DFT results

When PdRhP (#129) is calculated with the relaxation of a second structure type (r2SCAN), the ΔE_g^DFT (initial phase → half-Heusler) is 0.00 eV and the relative change in volume on going to the half-Heusler phase is 0.9 %.
When SrKP (#62) is calculated with r²SCAN, the shear modulus G is 14 GPa and the elastic modulus is 36 GPa.
We ran r2SCAN+U on Li8Mn3Cr(PO4)6 (P1) and found that its formation energy is -2.51 eV per atom.
We ran r²SCAN on the (11-22) surface of Ti9O2N4 (P-3c1) and found that its γ_surf is 2.26 J/m^2.
When Ni4NaP3 (#123) is calculated with r²SCAN, the density is 5.69 g/cm3, the formation energy ΔE_cp relative to the most competing phases is 2 meV/atom, the atomisation energy per atom is 4.29 eV per atom and the electronic DOS g(E_F) is 0.58 per eV per atom.
We ran HSE on GaInN2 (#122) and found that its net spin moment is 0.00 μ_B/atom.
When AlAsO3 (#148) is calculated with diffusion Monte Carlo on cohesion (with LDA's fixed nodes), the diffusion Monte Carlo cohesive energy is 5.30 eV per atom.
When Li4Fe3GaO8 (R-3m) is calculated with r²SCAN, the volume is 9.0 Å^3/atom.
When the (112) facet of Mn3Mo3B8 (#25) is calculated with r²SCAN, the γ_surf is 2.03 J/m^2.
When Ir2SrO6 (#162) is calculated with r²SCAN, the volume is 14.1 Å^3/atom.
When CuI2O6 (#11) is calculated with r2SCAN+rVV10, the formation energy is -0.46 eV per atom. Measurements on CuI2O6 (monoclinic) find a formation enthalpy of -411 kJ/mol, or -0.473 eV/atom.
When Ga2SnO4 (Ama2) is calculated with r²SCAN, the shear modulus G is 24 GPa and the elastic modulus is 64 GPa.
We ran the RPA on formation and cohesion (on r2SCAN's orbitals) on C15 ScAl2 (Fd-3m) and found that its atomisation energy per atom within the random phase approximation (RPA) is 3.96 eV per atom and its compound formation energy from RPA total energies is -0.502 eV per atom. When it is measured, the formation enthalpy is -141.6 kJ/mol, or -0.4892 eV/atom (reaction calorimetry).
When Heusler ScPd2In (Fm-3m) is calculated with r2SCAN+rVV10, the formation energy is -0.89 eV per atom.
When PtGeSe (#29) is calculated with a photovoltaic cell's simulation (drift-diffusion, with HSE06's gap and AMSET on r2SCAN's bands), the optical-to-electrical conversion efficiency under 520 nm laser irradiation is 17.8 %, the FF (laser, λ = 520 nm) is 75 %, the I_sc per watt of incident laser power at 520 nm is 419 mA/W and the open-circuit voltage (V_OC) at a laser wavelength of 520 nm is 0.57 V.
We ran r²SCAN on NiAs-type TiSb (#194) and found that its compression modulus is 94 GPa.